Simulation summary

| Formula | Space group | System | Method | Result |
|---|---|---|---|---|
| Ti$_2$CN (010) | C2/m, no. 12 | 4.5-Å-thick slab | GGA-PBEsol | work function Φ 3.80 eV |
| ZrO$_2$ (zirconium(IV) oxide) | - | (100) film, around 10 Å in thickness | HSE06@PBE | calculated E$_{gap}$ 5.46 eV |